Task: estimate the DFT (r2SCAN) result for Al3GaHf2 (R-3m).
Answer: bulk modulus B0 128 GPa

Task: estimate the PET-MAD-S 1.6 (machine-learned potential) result for CdNa2Pb (Cmcm).
Answer: bulk modulus B0 18 GPa

Q: What does hybrid DFT (HSE06) give for AsPd2Te (P-6m2)?
A: The bulk modulus B0 is 122 GPa.

Task: estimate the DFT (r2SCAN) result for AlMgPt2 (P4/mmm).
Answer: bulk modulus B0 162 GPa

Task: estimate the PET-MAD-S 1.6 (machine-learned potential) result for Au2K2Te4Ti (C222).
Answer: bulk modulus B0 26 GPa

Task: estimate the DFT-PBEsol result for P4Sc5Se (R-3m).
Answer: bulk modulus B0 100 GPa

Task: estimate the DFT (r2SCAN) result for Ba2NiPtSe6 (Fm-3m).
Answer: bulk modulus B0 67 GPa

Task: estimate the EAM (force field) result for Co2NiPt (Amm2).
Answer: bulk modulus B0 209 GPa

Task: estimate the DFT (r2SCAN) result for HfNbTa (P3m1).
Answer: bulk modulus B0 153 GPa

Q: What does hybrid DFT (HSE06) give for AlFe6GaSi4 (P6/mmm) (remark: doubtful)?
A: The bulk modulus B0 is 128 GPa.

Task: estimate the PET-OMat-S (machine-learned potential) result for FeInNbRu (F-43m).
Answer: bulk modulus B0 194 GPa

Q: What does DFT-PBEsol give for CaGa2Se2Te2 (Cccm)?
A: The bulk modulus B0 is 34 GPa.

Task: estimate the PET-OMat-S (machine-learned potential) result for BaNi3O4 (Cmmm) (remark: not the ground state).
Answer: bulk modulus B0 70 GPa

Q: What does hybrid DFT (HSE06) give for rock-salt gallium nitride?
A: The bulk modulus B0 is 251 GPa.
In the lab, GaN (Fm-3m) shows a bulk modulus of 208 GPa (NaCl type, high-pressure phase, equation-of-state fit, high-pressure X-ray diffraction).

Task: estimate the PET-OMat-S (machine-learned potential) result for InGaB2P4 (P1).
Answer: bulk modulus B0 99 GPa

Q: What does PET-OMAD-S (machine-learned potential) give for Li2MoO4 (Fd-3m)?
A: The bulk modulus B0 is 80 GPa.

Q: What does DFT-PBEsol give for Cd4S3Te3Zn2 (P3m1)?
A: The bulk modulus B0 is 53 GPa.

Q: What does MACE-MPA-0 (machine-learned potential) give for Sn2Si5C (P3m1)?
A: The bulk modulus B0 is 65 GPa.

Task: estimate the PET-OMat-S (machine-learned potential) result for Ni4Pt4Ta (I4/mmm).
Answer: bulk modulus B0 226 GPa

Q: What does SevenNet-0 (machine-learned potential) give for VCo3Se6 (R-3)?
A: The bulk modulus B0 is 65 GPa.

Q: What does PET-OMAD-S (machine-learned potential) give for Hg3STe3Zn (Pmm2)?
A: The bulk modulus B0 is 45 GPa.

Q: What does SevenNet-l3i5 (machine-learned potential) give for K6AsBi (P-6m2)?
A: The bulk modulus B0 is 11 GPa.

Q: What does PET-OMat-S (machine-learned potential) give for silver gallium sulfide (AgGaS2) (R-3m)?
A: The bulk modulus B0 is 62 GPa.
In the lab, AgGaS2 (I-42d) shows a bulk modulus of 66.8 GPa.

Q: What does EAM (force field) give for AlNi2Pd (P4/mmm)?
A: The bulk modulus B0 is 100 GPa.